{"formula": "TiFeZn", "sg": "#107", "xc": "r2SCAN + spin-orbit coupling", "MAE per unit volume [MJ/m³]": 0.18, "magnetic anisotropy energy (MAE) [meV per magnetic atom]": 0.046, "μ₀H_a [T]": 1.6, "dimensionless magnetic hardness (κ)": 1.65}
{"formula": "interface between Al0.9Ba0.1O1.05N0.26 and GaN", "xc": "r2SCAN meta-GGA", "remark": "a learned potential made the glass", "mass density of the insulator [g/cm3]": 3.263, "high-frequency dielectric constant of the insulator": 3.023}
{"formula": "Cu2CdSiTeSe3", "sg": "Cm", "case": "Cr on Cu's site", "xc": "DD-RSH-CAM", "transition level ε(1+/0) measured from the VBM [eV]": 1.18, "transition level ε(1+/0) measured down from the CBM [eV]": 0.60}
{"formula": "La2RhIr", "sg": "P21/m", "case": "193Ir Mössbauer spectrum", "xc": "r2SCAN meta-GGA", "ΔEQ(Ir) [mm/s]": 3.06, "zz component of the Ir electric-field-gradient tensor in its principal axis system [×10²¹ V/m²]": 18.8, "Ir-site field-gradient asymmetry parameter": 0.58}
{"formula": "Fe2Ni7", "sg": "#189", "xc": "r2SCAN + spin-orbit coupling", "orbital magnetic moment of iron with spins along c [Bohr magnetons]": 0.047, "iron orbital moment m_orb for S ∥ a [Bohr magnetons]": 0.053}
{"formula": "CsCuHg2Cl8", "sg": "#2", "xc": "r2SCAN+rVV10", "zz component of the Hg electric-field-gradient tensor in its principal axis system [×10²¹ V/m²]": -53.5, "Hg-site field-gradient asymmetry parameter": 0.24, "absolute value of the nuclear quadrupole coupling constant of mercury [MHz]": 501, "Hg NQR frequency ν_NQR (highest line) [MHz]": 253}
{"formula": "Y5Rh2Au2", "sg": "#64", "case": "197Au Mössbauer spectrum", "xc": "r2SCAN meta-GGA", "ΔEQ(Au) [mm/s]": -1.82, "zz component of the Au electric-field-gradient tensor in its principal axis system [×10²¹ V/m²]": -17.0, "Au-site field-gradient asymmetry parameter": 0.24}
{"formula": "ZnInGaO4", "sg": "R3m", "case": "Hf on Zn's site", "xc": "r2SCAN with HSE06 band edges", "remark": "further charges may be stable", "transition level ε(1+/0) measured from the VBM [eV]": 2.98}
{"formula": "Cd4Te3Se", "sg": "#160", "case": "cadmium vacancy (V(Cd)), on the 3a site, fractional coordinates 0, 0, 0.49", "xc": "HSE06 hybrid DFT", "transition level ε(2+/0) measured from the VBM [eV]": 0.09}
{"formula": "SrLaAuS3", "sg": "#11", "case": "197Au Mössbauer spectrum", "xc": "r2SCAN+rVV10", "ΔEQ(Au) [mm/s]": 2.97, "zz component of the Au electric-field-gradient tensor in its principal axis system [×10²¹ V/m²]": 27.9, "Au-site field-gradient asymmetry parameter": 0.17}
{"formula": "SrAg2SiSeS3", "sg": "#1", "xc": "r2SCAN meta-GGA", "square root of the per-axis mean-square displacement (MSD) of Ag at 298 K [angstrom]": 0.165, "square root of the per-axis mean-square displacement (MSD) of Sr at 298 K [angstrom]": 0.135, "square root of the per-axis mean-square displacement (MSD) of Si at 298 K [angstrom]": 0.099, "square root of the per-axis mean-square displacement (MSD) of Se at 298 K [angstrom]": 0.112, "square root of the per-axis mean-square displacement (MSD) of S at 298 K [angstrom]": 0.117}
{"formula": "Ba2TiSnO6", "sg": "#225", "case": "tin-on-barium antisite (Sn(Ba))", "xc": "r2SCAN with HSE06 band edges", "remark": "further charges may be stable", "configuration-coordinate crossing-point barrier for electron capture by the +2 charge state [eV]": 0.25}